Calculated properties

crystal & space group & system & theory & remark & result \\
\hline
NbAs & I41md & free-standing 0.45 nm thick (112) film, 4 atomic layers, unlike faces with the top one Nb-terminated, 300 K, current along [11-1] & r2SCAN & not checked against measurements; gapped, so only thermal carriers conduct and the value is very unsure & ballistic conductance per unit width G/W 0.0325 G₀/nm; ballistic conductance per unit area 0.0056 ×10¹⁵ S/m²; per-area ballistic conductance ratio (G/A)/(G/A)_bulk 0.187; σ/σ_bulk (same constant τ) 0.103 \\
non-crystalline In₂O₃ & - & O atom (bonded to 4 In; 3.16 Å from the defect) at interstitial H (charge +1; as a hydroxyl; nearest metals In at 2.5 Å, In at 2.6 Å, In at 2.7 Å, In at 2.7 Å and In at 2.7 Å) & HSE06 on r²SCAN geometries & such values missed their lab check; a learned potential made the glass; the sign means little, as η is near 1 & C_Q(¹⁷O) 2.39 MHz \\
bond-breaking step HCN* → CH* + N* on fluorine-precovered ruthenium (0001), 7.9 F nm⁻² & - & cell cross-section 1.02 nm^2 & rev-vdW-DF2 & this method missed its lab check on clean surfaces' barriers; the layer rearranges into a higher form than its reference, and a lower one may exist; the barrier may be too low, as DFT didn't follow the whole path & activation energy from the adsorbed reactant 0.87 eV; transition-state energy relative to the separately adsorbed products 2.16 eV; ΔETS relative to the clean surface (gas-phase reference for both) 1.03 eV \\
alpha-quartz SiO₂ & #154 & Al_Si–Al_Si complex, charge -1, spin 1/2, about C1 symmetry, nucleus: Si with 4 O at 1.58 to 1.62 Å, 3.47 Å from the atom with the most spin & HSE06 & the isotropic part lacks core polarization & Fermi-contact hyperfine coupling a for silicon-29 0.74 MHz; silicon-29 dipolar hyperfine coupling constant (A∥ − A_iso)/2 -0.34 MHz \\
CuAu₃ & #221 & - & LAK & not checked against measurements & Fermi surface area (both spin channels included) 31.4 Å⁻²; ⟨vF⟩ 12.4 ×10⁵ m/s; Fermi-level DOS per atom 0.272 states/(eV atom) \\
L12 ZrRh₃ & - & orientation-averaged, single crystal, diffuse surface scattering (p = 0) & PBEsol + a Boltzmann size-effect model & not checked against measurements; its bulk resistivity comes from a calculation that missed its lab check & line resistivity at 295 K (5 nm CD, aspect ratio 1) 26.0 uOhm cm; line resistivity at 295 K (10 nm CD, aspect ratio 1) 18.6 uOhm cm; line resistivity at 295 K (20 nm CD, aspect ratio 1) 14.8 uOhm cm; line resistivity at 295 K (50 nm CD, aspect ratio 1) 12.6 uOhm cm \\
hydroxylated m-ZrO₂(1̄11), bridging OH coverage 4.5 nm⁻² & - & tetrakis(ethylmethylamido)hafnium adsorbed, simulation cell cross-section 1.33 nm² & transition-state theory on ωB97M-V//r²SCAN+rVV10 & not checked against measurements; includes a rearrangement of the surface & activation energy of non-dissociative desorption at 250 °C (Arrhenius) 2.48 eV; log10(k_des/s⁻¹) for molecular desorption at 150 °C -4.7; log10(k_des/s⁻¹) for molecular desorption at 250 °C 0.9; log10(k_des/s⁻¹) for molecular desorption at 350 °C 4.8; log10(k_des/s⁻¹) for molecular desorption at 450 °C 7.5 \\
gaseous SnMe & - & - & PBE0-D3(BJ) & spin-orbit coupling is treated only roughly & electric dipole moment 0.40 D; HOMO level -4.58 eV; calculated HOMO-LUMO energy gap 1.86 eV; ZPE 88.0 kJ mol⁻¹; S°_298 264 J/(mol K); harmonic ν̃ of the most intense IR band 476 cm^-1 \\
indium gallium oxide (amorphous, 1 In per 5 Ga) & - & O atom (bonded to 1 In and 2 Ga at 1.84 to 2.11 Å), pristine structure from quench run 1 & r²SCAN with semicore states & such values missed their lab check; a learned potential made the glass & C_Q(¹⁷O) 5.61 MHz \\
bond scission of adsorbed CHC that gives C2* and H* on tungsten (110) & - & - & harmonic transition-state theory on optB88-vdW//rev-vdW-DF2 & the same calculation in rev-vdW-DF2 missed its lab check on barriers & log10(k1/s⁻¹), forward step, T = 200 °C 3.5; log10(k1/s⁻¹), forward step, T = 300 °C 5.2; log10(k1/s⁻¹), forward step, T = 400 °C 6.4; log10 of the reverse reaction rate per site in s⁻¹ at unit coverages and 300 °C 3.3 \\
zinc-blende SiC & - & Cl_C center & G0W0@r²SCAN + r²SCAN relaxation energies & not converged with the cell's size; not checked against measurements & (2+/+) thermodynamic transition level above the valence band edge 1.83 eV \\
reaction SiH3CH3* → CH3* + SiH3* on Si-terminated IrSi(011) (axes b < a < c) precovered with 3.2 (Cp) per nm² & - & cell cross-section 1.57 nm^2 & rev-vdW-DF2 & not checked against measurements & ΔrE for separately adsorbed species -1.26 eV \\
AlN & P63mc & I1 stacking fault on (0001), under 3% tensile strain along the plane's normal, counting the work against that constant stress & r2SCAN & - & excess volume per unit fault area, ΔV/A 0.022 Å; −eΔφ across the fault, going toward the cation face (φ = electrostatic potential) -0.208 eV \\
adsorbate-free Rh (111) facet & - & surface Rh atom (bonded to H and 9 Rh; level with the adsorbate-free surface's top heavy atom; one of 6 alike) beside reacted SiH3Cl (split into ClSi (on Rh) and 3 × H (on Rh)), surface concentration Γ = 1.01 nm⁻² & r²SCAN on r²SCAN+rVV10 geometries & other products may be lower & ground-state Bader charge of Rh 0.00 e; Bader atomic charge q(Rh) in the core-hole final state, hole charge counted -0.12 e \\
H-covered 2×1 Si₀.₇₅Ge₀.₂₅(001) surface & - & reaction H* + H* → H2(g) (recombinative desorption) at neighbouring atoms of two dimers in one row (Si-H and Si-H), periodic surface cell, 2.41 nm² & ωB97M-V//r²SCAN+rVV10 & not checked against measurements; one random arrangement of the alloy & reaction energy ΔEr to the isolated products 2.73 eV; E_rxn, adsorbed final state, no desorption 2.69 eV; energy needed to release the adsorbed product into the gas phase 0.05 eV \\
Al-doped HfO₂/SiO₂/Si(001) & - & Hf atom (bonded to 7 O at 2.02 to 2.44 Å; 1.8 Å into the amorphous HfO2 from the SiO2/HfO2 interface nearest the channel's lower face) in a stack & r²SCAN ΔSCF on HSE06 geometries & atoms' shifts narrowly missed their lab check; one small model of the interface; a final state kept from drawing electrons into an empty level; the frozen core made Hf's shifts 21% too large in test molecules & Hf 4f core-level shift with respect to the mean binding energy in the a-HfO₂ interior 0.38 eV \\
TiO₂/GeO₂ superlattice (rutile phase, (100) stacking) & - & alternating 3 and 3 cation planes, zero stress, space group P2/m, ideal rutile axes & r²SCAN+rVV10 & not checked against measurements & lattice parameter along the a axis 4.510 Å; b-axis length 4.487 Å; unit-cell dimension c 2.909 Å; V/Z 29.44 Å^3; maximum deviation of the cell angles from 90° 0.1 degrees \\
B33 HfPt & #63 & at the r2SCAN equilibrium geometry, lattice constants ordered a < c < b & r²SCAN + Boltzmann transport with a constant relaxation time & this method missed its lab check on Hall coefficients for a constant mean free path; the lattice has imaginary phonons at 295 K in one or more functionals & ordinary RH (B ∥ a, B → 0, 295 K) -7.23 ×10⁻¹⁰ m³/C; initial slope dρ_H/dB of the ordinary Hall resistivity for B ∥ b at 295 K (negative if electron-like) -2.13 ×10⁻¹⁰ m³/C; low-field ordinary Hall coefficient RH at 295 K for B ∥ c -2.87 ×10⁻¹⁰ m³/C; ordinary RH at 295 K (low-field limit, directional average, negative if electron-like) -4.08 ×10⁻¹⁰ m³/C \\
β-Si₃N₄(0001) with 6.0 × 10¹⁴ OH/cm² and 6.0 × 10¹⁴ NH/cm² & - & etch step (*N)2(*NH)Si(OH) + H2O(g) → (*N)2Si(OH)2···*NH2 (H2O adding across the Si-N back bond (to *NH), with a neighbouring group of the surface as the proton's relay), supercell cross-section 1.50 nm² & r²SCAN+rVV10 & the surface is metastable, as it has a lower form; charges from the smooth valence density & sum of the Bader charges of the atoms from the gas phase at the TS -0.11 e; summed Bader partial charge of the atoms supplied by the gas (after reaction, before product desorption) -0.15 e \\
adsorbed CF₂O on Ir(111) & - & - & detailed balance with unit sticking on r²SCAN+rVV10//rev-vdW-DF2 & the same calculation in rev-vdW-DF2 missed its lab check on binding energies & log10 k_des(200 °C) in s⁻¹ 9.6; log10 k_des(300 °C) in s⁻¹ 11.0; log10 k_des(400 °C) in s⁻¹ 11.9 \\
gaseous TeH(NCO)⁺ & - & doublet, cation of: hydrido(isocyanato)tellurium & ωB97X-D3(BJ) & - & Hirshfeld charge on Te 0.83 e; Hirshfeld charge on H 0.09 e; Hirshfeld charge on the isocyanato ligand 0.08 e; unpaired spin population on tellurium from Hirshfeld analysis 0.77; unpaired spin population on hydrogen from Hirshfeld analysis 0.01; Hirshfeld spin population on the isocyanato ligand 0.23 \\
single W atom on freestanding 1H-MoTe₂ monolayer with one Te vacancy in the top Te layer & - & adsorption minimum, atom coming from beneath the sheet & r²SCAN+rVV10 & this method missed its lab check & height above the mid-plane of the sheet -3.31 Å \\
indium zinc oxide (amorphous, 1 In per 1 Zn) & - & O atom (bonded to 1 In and 3 Zn at 1.91 to 2.21 Å), pristine structure from quench run 4 & HSE06 on r²SCAN geometries & such values missed their lab check; a learned potential made the glass & C_Q(¹⁷O) 2.35 MHz \\
organosilicate glass (SiCOH) with one methyl group to each Si (modelled as Si22C22O33H66) & - & one HCl molecule & r²SCAN+rVV10 & not checked against measurements; the glass is a bond-switching model & solution energy at the most stable site (relative to the free gas, negative if bound, median of 5 cells) -0.45 eV; solution energy E_sol including ZPE at the lowest-energy site (vs. the free gas, negative = bound, median of 5 cells) -0.40 eV \\